Calculated properties

DFT (r2SCAN) gives LaAuIn (space group P-62m) a CIELAB lightness of 81, an a* value of -2, a color parameter b* of 5 and a CIELAB chroma of 5. DFT (r2SCAN) gives YNiGa2Al4 (space group P4/mmm) a CIELAB lightness of 78, an a* value of -1, a color parameter b* of 0.00 and a CIELAB chroma of 1. DFT (r2SCAN) predicts that LaCu2InSn (space group P4/nmm) has a CIELAB lightness of 75, an a* value of 0.00, a color parameter b* of 3 and a CIELAB chroma of 3. DFT (r2SCAN) predicts that Y2Cu4GaSi3 (space group P-4m2) has a CIELAB lightness of 76, an a* value of -3, a color parameter b* of -1 and a CIELAB chroma of 3. DFT (r2SCAN) predicts that Ca2BN2 (space group I4/mmm) has a CIELAB lightness of 64, an a* value of -23, a color parameter b* of 27 and a CIELAB chroma of 35. DFT (r2SCAN) gives Sr2Mg6Ag3 (space group P-62m) a CIELAB lightness of 92, an a* value of 0.00, a color parameter b* of 4 and a CIELAB chroma of 4. DFT (r2SCAN) gives Ba3Ga4Sn4 (space group Immm) a CIELAB lightness of 77, an a* value of -2, a color parameter b* of 0.00 and a CIELAB chroma of 2. DFT (r2SCAN) gives RhIrAl2 (space group Fm-3m) a CIELAB lightness of 73, an a* value of 2, a color parameter b* of 4 and a CIELAB chroma of 5. DFT (r2SCAN) predicts that Pd5SnTe (space group P4/mmm) has a CIELAB lightness of 80, an a* value of 4, a color parameter b* of 6 and a CIELAB chroma of 8. DFT (r2SCAN) gives Ba2SrIn2 (space group P-3m1) a CIELAB lightness of 80, an a* value of -5, a color parameter b* of 6 and a CIELAB chroma of 8. DFT (r2SCAN) predicts that Ca2PtAl4Ge2 (space group I4/mmm) has a CIELAB lightness of 75, an a* value of -1, a color parameter b* of -4 and a CIELAB chroma of 4. DFT (r2SCAN) predicts that LaNiC (space group P42/mmc) has a CIELAB lightness of 72, an a* value of -5, a color parameter b* of 1 and a CIELAB chroma of 5. DFT (r2SCAN) gives gamma-TiAl (space group P4/mmm) a CIELAB lightness of 76, an a* value of 1, a color parameter b* of 0.00 and a CIELAB chroma of 1. DFT (r2SCAN) gives Y3Pd2Ga4 (space group C2/m) a CIELAB lightness of 77, an a* value of 4, a color parameter b* of 13 and a CIELAB chroma of 14. DFT (r2SCAN) predicts that MgAgAu6 (space group P-6m2) has a CIELAB lightness of 90, an a* value of 1, a color parameter b* of 17 and a CIELAB chroma of 17. DFT (r2SCAN) gives Pd4Cu7Au (space group P-3m1) a CIELAB lightness of 83, an a* value of 1, a color parameter b* of 7 and a CIELAB chroma of 7. DFT (r2SCAN) gives Mg4ZrZn5 (space group P4/mmm) a CIELAB lightness of 88, an a* value of 1, a color parameter b* of 2 and a CIELAB chroma of 2. DFT (r2SCAN) predicts that Ti4Fe5Al (space group P4/mmm) has a CIELAB lightness of 81, an a* value of -1, a color parameter b* of -1 and a CIELAB chroma of 1. DFT (r2SCAN) predicts that CaPt2Ga5 (space group Immm) has a CIELAB lightness of 83, an a* value of -1, a color parameter b* of 4 and a CIELAB chroma of 4. DFT (r2SCAN) predicts that PtVS2 (space group P6_3/mmc) has a CIELAB lightness of 72, an a* value of 3, a color parameter b* of -2 and a CIELAB chroma of 3. DFT (r2SCAN) predicts that WMoNi2P4 (space group P-6m2) has a CIELAB lightness of 75, an a* value of 1, a color parameter b* of -2 and a CIELAB chroma of 2. r2SCAN+rVV10 predicts that Ba2Sn2As2P (space group C2/m) has a CIELAB lightness of 70, an a* value of 1, a color parameter b* of -2 and a CIELAB chroma of 2. DFT (r2SCAN) predicts that IrCu2Zn2 (space group C2/c) has a CIELAB lightness of 80, an a* value of 3, a color parameter b* of 5 and a CIELAB chroma of 6. DFT (r2SCAN) predicts that LaPd2SnP (space group P4/nmm) has a CIELAB lightness of 74, an a* value of -3, a color parameter b* of 5 and a CIELAB chroma of 6. DFT (r2SCAN) gives HfCo4In (space group F-43m) a CIELAB lightness of 81, an a* value of 2, a color parameter b* of 4 and a CIELAB chroma of 4. DFT (r2SCAN) gives Y3IrPd2Al3 (space group P-62m) a CIELAB lightness of 75, an a* value of -1, a color parameter b* of 7 and a CIELAB chroma of 7. DFT (r2SCAN) gives Sr2IrSn6 (space group Amm2) a CIELAB lightness of 76, an a* value of 2, a color parameter b* of 4 and a CIELAB chroma of 5. DFT (r2SCAN) predicts that ScFeNi2C (space group P4/mmm) has a CIELAB lightness of 73, an a* value of 1, a color parameter b* of 5 and a CIELAB chroma of 5. DFT (r2SCAN) gives YCoIrSi2 (space group I-4m2) a CIELAB lightness of 72, an a* value of 11, a color parameter b* of -1 and a CIELAB chroma of 11. DFT (r2SCAN) gives PbTh2N2 (space group I4/mmm) a CIELAB lightness of 57, an a* value of -4, a color parameter b* of -21 and a CIELAB chroma of 21. DFT (r2SCAN) predicts that Hf2MoZn2 (space group Cmmm) has a CIELAB lightness of 71, an a* value of 1, a color parameter b* of -3 and a CIELAB chroma of 3. DFT (r2SCAN) predicts that MnPt3 (space group I4/mmm) has a CIELAB lightness of 84, an a* value of -2, a color parameter b* of -1 and a CIELAB chroma of 2.